DFT results

| Compound | Symmetry | Case | Functional | Remark | Result |
|---|---|---|---|---|---|
| LuNbO4 | P2/c | vacant oxygen site (VO), at (x, y, z) = (0.26, 0.44, 0.98), Wyckoff 4g | r²SCAN with HSE06 band edges | further charges may be stable | emission width at 300 K (hole capture at charge +1) 0.72 eV |
| Ca2MgWO6 | P2_1/c | substitutional gadolinium impurity at the calcium site (GdCa) | r²SCAN with HSE06 band edges | further charges may be stable; Its formation energy is below zero at every Fermi level, so either the crystal takes up this defect in bulk, or a competing phase that would limit it isn't listed, or that is only the error of Gd's chemical potential | emission width at 300 K (hole capture at charge 0) 0.68 eV |